DFT results

We ran r2SCAN+rVV10 on Cmme Pb2OClF(001) on P-3m1 BaMg2P2(10-11) and found that its work of separation (WoS) is 0.648 J m-2, its closest atomic contact across the interface is 1.91 Å and its interfacial dipole is 0.525 eV.
We ran r2SCAN+rVV10 on R-3m PtCoO2(0001) on Fm-3m Al(111) and found that its work of separation (WoS) is 7.04 J m-2, its closest atomic contact across the interface is 2.50 Å and its contact potential difference Φ(PtCoO2) − Φ(Al) is 1.18 eV.
We ran r2SCAN+rVV10 on a film of monoclinic Ba3P14(010) on tetragonal CuInS2(110) and found that its work of separation (WoS) is 0.541 J m-2, its closest atomic contact across the interface is 2.11 Å and its interfacial dipole is -1.02 eV.
We ran r2SCAN+rVV10 on the Zr-terminated Zr2SnC(0001)–Nb(110) interface and found that its interfacial cleavage energy is 3.84 J m-2, its work of adhesion (capped at twice the metal surface energy) is 3.84 J m-2, its θ_c is 56.7 deg and its metal–substrate distance is 2.64 Å.
When P63/mmc Mg(0001) on Fd-3m LaRh2(111) is calculated with r2SCAN+rVV10, the work of separation (WoS) is 1.95 J m-2, the closest atomic contact across the interface is 2.71 Å and the contact potential difference Φ(Mg) − Φ(LaRh2) is 0.800 eV.
We ran r2SCAN+rVV10 on a film of bcc V(100) on tetragonal Ta2B(001) and found that its work of separation (WoS) is 5.70 J m-2, its closest atomic contact across the interface is 2.29 Å and its contact potential difference Φ(V) − Φ(Ta2B) is -1.37 eV.
When a film of cubic ScPt(110) on hexagonal WC(10-11) is calculated with r2SCAN+rVV10, the work of separation (WoS) is 3.34 J m-2, the closest atomic contact across the interface is 2.39 Å and the contact potential difference Φ(ScPt) − Φ(WC) is -0.513 eV.
We ran r2SCAN+rVV10 on a film of TiO2(101) (I4_1/amd) on orthorhombic Ta3N5(001), lattice match 2 and found that its work of separation (WoS) is 1.47 J m-2, its closest atomic contact across the interface is 1.90 Å and its interfacial dipole is 1.04 eV.
We ran r2SCAN+rVV10 on a film of ilmenite-type CaSnO3(01-12) on cubic AlP(110) and found that its work of separation (WoS) is 1.79 J m-2, its closest atomic contact across the interface is 1.78 Å and its interfacial dipole is -2.22 eV.
When a film of tetragonal MoSi2(101) on monoclinic SrBi2O4(100) is calculated with r2SCAN+rVV10 (remark: this method failed a lab check: work of separation), the work of separation (WoS) is 0.614 J m-2.
We ran r2SCAN+rVV10 on a film of tetragonal Bi2OS2(001) on tetragonal CuInSe2(110) and found that its work of separation (WoS) is 0.441 J m-2, its closest atomic contact across the interface is 2.32 Å and its interfacial dipole is -0.539 eV.
When a film of body-centered tetragonal In(101) on hexagonal MgB2(10-11), lattice match 2 is calculated with r2SCAN+rVV10, the work of separation (WoS) is 1.44 J m-2, the closest atomic contact across the interface is 2.39 Å and the contact potential difference Φ(In) − Φ(MgB2) is 0.419 eV.